[DFT-PBE] RhCoAl2 in P4/mmm, (110) surface, 6.2 Å film: magnetic moment = 0.09 μB/atom
[DFT-PBE] cubic K2CrF6 in Fm-3m: magnetic moment = 0.22 μB/atom
[LDA+U] V2O2ClBr in Pmm2, sheet, 2 layers: magnetic moment = 0.67 μB/atom
[WC] CoSi, (110) film, about 10 Å thick, with Ir for the outermost Co: magnetic moment = 0.17 μB/atom
[DFT (LDA)] fcc Co, (111) surface plane, 10.2 Å film: magnetic moment = 1.65 μB/atom
[vdW-DF-cx] H2CrO2 in Cmc21 (remark: not the ground state): magnetic moment = 0.80 μB/atom
[DFT-PBE] CoFe in R-3m: magnetic moment = 2.08 μB/atom; vs expt.: CoFe (ordered CsCl type, Pm-3m): saturation moment per atom = 2.5 μB (298 K, atomically ordered, approximate value)
[DFT-PBEsol] MnCoAl2 in P4/mmm: magnetic moment = 0.51 μB/atom
[DFT-PBEsol] CoCdAs in P4/nmm, (100) surface plane, 10.0 Å film: magnetic moment = 0.00 μB/atom
[DFT (LDA)] MnFeNi2 in I-4m2, (100) surface, 3.5 Å film (remark: not the ground state): magnetic moment = 2.01 μB/atom
[DFT-PBEsol] Fe3Ni2 in C2/m, (110) surface plane, 11.3 Å film: magnetic moment = 1.76 μB/atom
[LDA (VWN)] MnCu5 in P2/m, (001) surface plane, 12.7 Å film: magnetic moment = 0.61 μB/atom
[DFT-PBEsol] FePt, (110) film, about 8 Å thick, with Co for the outermost Fe: magnetic moment = 1.42 μB/atom
[DFT (r2SCAN)] V2CoNiGe2 in P-4m2: magnetic moment = 0.17 μB/atom
[DFT (r2SCAN)] CeCu2Ge2 in I4/mmm, (100) surface plane, 4.2 Å film: magnetic moment = 0.17 μB/atom
[DFT-PBEsol] Fe3Ni3Au2 in P2/m: magnetic moment = 1.25 μB/atom
[DFT-PBE] MoMnCo2P2 in Pmn21: magnetic moment = 0.53 μB/atom
[DFT-PBEsol] hcp Ni: magnetic moment = 0.63 μB/atom; vs expt.: Ni (Fm-3m): saturation moment per atom = 0.6 μB (bulk value)
[DFT (r2SCAN)] LiMnAs in P4/nmm, (100) surface, 9.6 Å film (remark: not the ground state): magnetic moment = 1.06 μB/atom
[DFT-PBEsol] Co3Ag in Pm-3m: magnetic moment = 1.30 μB/atom
[LDA (VWN)] PdCo2 in P-3m1, (10-10) surface plane, 11.4 Å film: magnetic moment = 1.27 μB/atom
[DFT-PBEsol] Fe3Ge in Pm-3m: magnetic moment = 1.59 μB/atom; vs expt.: saturation moment per atom = 1.65 μB (cubic)
[DFT-PBEsol] FeSb in P63/mmc: magnetic moment = 0.67 μB/atom
[DFT (r2SCAN)] MoCo3 in Pm-3m, (111) surface plane, 8.2 Å film (remark: doubtful): magnetic moment = 0.47 μB/atom
[PW91] Mn3Si in Fm-3m (remark: doubtful): magnetic moment = 0.27 μB/atom
[DFT-PBEsol] CoPtNi, (001) film, about 13 Å thick ({0001} on the underlying hexagonal axes), with Al for the outermost Pt: magnetic moment = 0.76 μB/atom
[DFT-PBE] FeAl in Pm-3m: magnetic moment = 0.35 μB/atom
[DFT-PBE] CoPtCu in P3m1, (11-20) surface, 4.0 Å film: magnetic moment = 0.77 μB/atom
[DFT-PBE] L21 MnNi2Ge: magnetic moment = 0.99 μB/atom
[DFT-PBE] rhombohedral CrBr3, sheet, 1 layer: magnetic moment = 0.75 μB/atom
[DFT (r2SCAN)] NiGaS2BrCl, sheet: magnetic moment = 0.03 μB/atom
[DFT-PBEsol] RhCo in R-3m: magnetic moment = 1.17 μB/atom